Co2Cu in I4/mmm | WC | magnetization M: 1.02 Bohr magnetons per atom
LaTaFeSn2 in Cmmm, 2 + 2 superlattice | DFT-PBEsol | magnetization M: 0.43 Bohr magnetons per atom
Gd2Ni2SnGe in P-6m2, 1 + 1 superlattice | DFT-r2SCAN | magnetization M: 2.37 Bohr magnetons per atom
CdCoNiIn in F4̄3m | OFR2 (remark: not the ground state) | magnetization M: 0.28 Bohr magnetons per atom
Co₄Ni₄N in I4/mmm, 1:1 superlattice | DFT-HSE06 | magnetization M: 1.12 Bohr magnetons per atom
TiFe₂Al in P4/mmm | WC | magnetization M: 0.12 Bohr magnetons per atom [experimental value: TiFe2Al (phase not stated): saturation moment per atom = 0.0275 μB (4.2 K)]
Fe₂Co₂PtNi in P6mm, 1:1 superlattice | DFT-r2SCAN | magnetization M: 1.78 Bohr magnetons per atom
PtPdCo3 in Imm2 | DFT-PBEsol | magnetization M: 1.19 Bohr magnetons per atom
Gd3InO in Pm-3m | PBEsol+SOC | magnetization M: 4.19 Bohr magnetons per atom
FeCoPd₃ in R3m | TM | magnetization M: 1.17 Bohr magnetons per atom
Ni3Li in Pm-3m | SCAN+rVV10 | magnetization M: 0.40 Bohr magnetons per atom
Cr3Co in Pm-3n | MS0 | magnetization M: 0.54 Bohr magnetons per atom
K2FeRuO6 in Fm-3m, 1 + 1 superlattice | LDA (VWN) | magnetization M: 0.33 Bohr magnetons per atom
L12 PtNi3 in Pm-3m | DFT-HSE06 | magnetization M: 0.71 Bohr magnetons per atom [experimental value: saturation moment per atom = 0.38 μB (Cu3Au type (L1_2), ordered, annealed, ordered; extrapolated to 0 K)]
MoCo3Ni4 in I4/mmm | TASK | magnetization M: 0.90 Bohr magnetons per atom
VAu₂ in Immm | DFT-r2SCAN (remark: doubtful: it relaxed to a cell whose proportions differ from the given one's by over 8%) | magnetization M: 0.75 Bohr magnetons per atom
TmPtSb in F4̄3m | DFT (LDA) | magnetization M: 0.52 Bohr magnetons per atom
FePdNi2 in P4/mmm | DFT-r2SCAN | magnetization M: 1.28 Bohr magnetons per atom
CeSeBr in P4/nmm | BEEF-vdW | magnetization M: 0.33 Bohr magnetons per atom
CoFe₃PdNi in Pm | AM05 | magnetization M: 1.74 Bohr magnetons per atom
RuPtCoNi₂Al₃ in R3m, 2:2 superlattice | DFT-r2SCAN | magnetization M: 0.33 Bohr magnetons per atom
PuGaSn in P6/mmm, 1 + 1 superlattice | vdW-DF-cx | magnetization M: 1.85 Bohr magnetons per atom
Fe2CoPdNi4 in P4/mmm, 1 + 1 superlattice | DFT-r2SCAN | magnetization M: 1.38 Bohr magnetons per atom
TiVMo₂Se₄Te₄ in P3m1, 1:1 superlattice | MVS | magnetization M: 0.09 Bohr magnetons per atom